With harmonic transition-state theory on RPBE//rev-vdW-DF2, we obtain for the reaction N2* → 2 N* on Ru(0001) precovered with 5.9 NH per nm² (1.02 nm² cell) (remark: the barrier may be too high, as the path starts above the reactants' lowest state) a log10 of the forward rate coefficient in s⁻¹ at 200 °C of -11.1, a log10 of the forward rate coefficient in s⁻¹ at 300 °C of -7.1, a log10 of the forward rate coefficient in s⁻¹ at 400 °C of -4.2, a log10 of the backward rate constant in site⁻¹ s⁻¹ at 300 °C and unit coverages of -9.6 and a log10(reaction probability per collision from the gas) at 300 °C, site blocking by the layer ignored of -20.7.
Calculations on the reaction cyclo[CH(SiI3)CHCHCHCH]* → cyclo[CH(SiI2)CHCHCHCH]* + I* on Si-terminated NbSi2(10-12) with harmonic transition-state theory on RPBE//rev-vdW-DF2 (remark: the surface itself rearranges; the barrier may be too low, as DFT didn't follow the whole path; the reactant is unbound in this method, so this means little) yield a log10 of the forward rate coefficient in s⁻¹ at 200 °C of 6.5, a log10 of the forward rate coefficient in s⁻¹ at 300 °C of 7.7 and a log10 of the forward rate coefficient in s⁻¹ at 400 °C of 8.5.
Calculations on the dissociation of adsorbed SiFN(CH3)2 into adsorbed N(CH3)2 and SiF on the Si-terminated Mo3Si(110) surface with harmonic transition-state theory on r²SCAN+rVV10//rev-vdW-DF2 (remark: the same calculation in rev-vdW-DF2 missed its lab check on barriers) yield a log10 of the forward rate coefficient in s⁻¹ at 200 °C of 6.3, a log10 of the forward rate coefficient in s⁻¹ at 300 °C of 7.7, a log10 of the forward rate coefficient in s⁻¹ at 400 °C of 8.7 and a log10 of the backward rate constant in site⁻¹ s⁻¹ at 300 °C and unit coverages of 10.5.
Calculations on the reaction Ta((CH3)3CN)(N(CH3)2)3* → Ta(N(CH3)2)3* + (CH3)3CN* on Al-terminated Al3Ta(110) with harmonic transition-state theory on rev-vdW-DF2 (remark: this method missed its lab check on barriers) yield a log10 of the forward rate coefficient in s⁻¹ at 200 °C of -2.9, a log10 of the forward rate coefficient in s⁻¹ at 300 °C of -0.2, a log10 of the forward rate coefficient in s⁻¹ at 400 °C of 1.7, a log10 of the backward rate constant in site⁻¹ s⁻¹ at 300 °C and unit coverages of -3.2 and a log10 of the reactive sticking coefficient at 300 °C of -1.5.